DFT results

HSE06 on r2SCAN geometries gives an O atom (bonded to 2 In and 1 Ga at 1.85 to 2.25 Å) in amorphous form of InGaZnO₄ (quenched sample no. 5, free of defects) (remark: such values missed their lab check; a learned potential made the glass) a ¹⁷O C_Q of -4.18 MHz.